Computed values

With PBE+D3(BJ), we obtain for Mo3S5Se (space group Cm) an a-axis length of 12.24 Å, a unit cell dimension b of 3.173 Å, a lattice constant c of 9.510 Å and a β angle of the conventional unit cell of 121.0 deg.

With optB88-vdW, we obtain for RuPt (space group Pmn21) (remark: doubtful: it includes the strain energy of another functional's geometry) a formation energy from the elements of 0.1 eV per atom.

With PBEsol, we obtain for a PdCrSb2(10-10) slab (space group P-3m1) (7.1 Å film) a total magnetic moment per atom of 0.8 μ_B/atom.

With HSE06, we obtain for the Ge_P defect (site 1 of 3) in ordered AlP0.75Sb0.25 (space group R3m) (1 in 12) a theoretical maximum bandgap in the neighbourhood of the Fermi energy of 0.350 eV, a theoretical energy gap between occupied and unoccupied states of 0.000 eV and a maximum spin magnetic moment on a single atom of 0.130 μ_B.

Calculations on the Hg_Ga defect (site 3 of 3) in Ga3AlN3P (space group P3m1) (1 in 12) with PET-MAD-S 1.6 (machine-learned potential) yield a substitution energy E_sub of 2.9 eV.

Calculations on the neutral V_P defect in ordered InP0.25As0.75 (space group R3m) (32-atom cell, from the pure elements) with PBEsol yield a formation energy of 2.2 eV.

In the lab, MoS2 (P63/mmc) shows a formation enthalpy of -275.31 kJ/mol (298 K). Calculations on 3R-MoS2 (space group R3m) with PBE+D3(BJ) yield a formation energy from the elements of -1.0 eV per atom.

Calculations on the neutral O_i defect in MoN (space group P3m1) (36-atom cell) with PBEsol yield an average DOS within approximately ±0.4 eV of the Fermi level of 0.519 states/eV per atom.

Calculations on a thin (110)-oriented layer of W (about 11 Å thick) with PBE yield an a-axis length of 3.183 Å, a unit cell dimension b of 4.501 Å, a mean nearest-neighbour distance of 2.705 Å and a distance between the outermost atomic planes of 8.860 Å.

Calculations on the neutral V_Hf defect in ordered Hf0.5Zr0.5O2 (space group P-4m2) (24-atom cell) with PBEsol yield a total magnetic moment per cell of 4 μ_B.

With r²SCAN+D3(BJ), we obtain for Sc2InGa2N5 (space group Cm) (remark: doubtful: it includes the strain energy of another functional's geometry) a formation energy from the elements of -0.9 eV per atom.

With r²SCAN+rVV10, we obtain for the neutral V_Sn defect in Nb2CSn MAX phase (32-atom cell) an average DOS within approximately ±0.4 eV of the Fermi level of 0.474 states/eV per atom.

Calculations on a W3Re(0001) slab (space group R-3m) (4.5 Å film) with r2SCAN (remark: doubtful: it includes the strain energy of another functional's geometry) yield a surface energy γ of 3.7 J/m².

With mBJ, we obtain for the F_O defect (next to 1 Sc and 2 Ta) in ScTaO4 (space group I-4m2) (12.5% F) a theoretical energy gap between occupied and unoccupied states of 0.000 eV.

Calculations on a sheet of BiSbTe3 (space group R3m) (2 layers) with MACE-MPA-0+D3(BJ) (machine-learned potential) yield a cleaving energy of 0.5 J/m².

With PBE+D3, we obtain for the neutral V_Ge defect (next to 1 C) in Ge3C (space group P63mc) (32-atom cell) (remark: doubtful) an average DOS within approximately ±0.4 eV of the Fermi level of 0.197 states/eV per atom.